V$_{2}$CrNi$_{6}$ (C2/m, no. 12)
functional: r²SCAN
DOS at the Fermi level: 0.84 per eV per atom

AgAu4In (C2/m)
functional: r²SCAN
K$_{0}$: 128 GPa